Computed values

## Ta₂NbP, (010) slab, film thickness ~14 Å, plane indexed on the ordered lattice
HSE03 results
DOS within ~0.2 eV of E_F: 0.558 states/eV per atom

## Sc2GaSn3 (space group I41/amd), (001) surface, 15.1 Å film
DFT-PBEsol results
work function: 4.1 eV

## stannite-type Cu₂ZnSiSe₄
CAM-B3LYP results
theoretical largest energy gap near the Fermi level: 4.284 eV
theoretical energy gap between occupied and unoccupied states: 4.284 eV
experiment: Cu2ZnSiSe4 (orthorhombic, wurtzite-derived, Pmn21): band gap 2.2 eV

## Mg₃ZnCd₂S₄Se₂ (space group P1)
SCAN0 results
remark: doubtful: it includes the strain energy of another functional's geometry
formation energy referenced to the Cmc21 phases of Mg₂CdS₂Se and Zn₂CdS₂Se: 2.973 meV atom⁻¹

## Ru₃RhPt₂ (space group P3m1)
DFT-PBEsol results
atomic volume: 14 Å3/atom

## Rb₄SSe (space group R3̄m), (112̄0) face, 5.5 Å thick film
TASK results
ionization energy: 2.8 eV

## TiWGe₄ (space group F222)
DFT (LDA) results
DOS within ~0.2 eV of E_F: 0.407 states/eV per atom

## Fe5Si (space group Cmmm), (010) surface, 5.9 Å film
DFT-r2SCAN results
remark: doubtful
γ_surf: 2.8 J/m^2

## Ba₂SnBi₂ (space group Cc), La_Ba (7-fold site), 1/12 substitution
DFT-PBEsol results
substitutional energy: 0.4 eV

## HfZrCTe (space group P3̄m1)
r2SCAN+SOC results
DOS within ~0.2 eV of E_F: 0.213 states/eV per atom

## BaPdO3 (space group P63mc)
DFT-PBEsol results
remark: without LO-TO splitting
top zone-centre optical mode: 600 1/cm

## NbTe₂ (space group P6₃/mmc), nanosheet, 2-layer slab
r2SCAN+D3(BJ) results
DOS within ~0.2 eV of E_F: 0.797 states/eV per atom

## 1T-TaS₂ (space group P3̄m1), Sn_Ta, 1/18 substitution
r2SCAN+D3(BJ) results
substitutional energy: 2.6 eV

## rock salt BaO (space group Fm3̄m)
DFT-HSE06 results
unit cell dimension a: 5.531 angstrom
ρ_calc: 6.018 g/cc
nearest-neighbor distance averaged over all atoms: 2.766 angstrom
average distance from Ba to its 6 nearest neighbors: 2.766 angstrom
experiment: a = 5.523 Å (face-centred cubic), density 5.992 g/cm³ (rock salt, 298 K, X-ray density)

## Hf2Ni4ZnAl (space group P-3m1), Pb substituting for Al, 1 in 4
DFT-r2SCAN results
DOS within ~0.4 eV of E_F: 0.565 states/eV per atom

## CrHfCN (space group Cm), vanadium atom occupying a chromium lattice site, 1/8 substitution
N12 results
remark: doubtful: it includes the strain energy of another functional's geometry
substitutional energy: -0.9 eV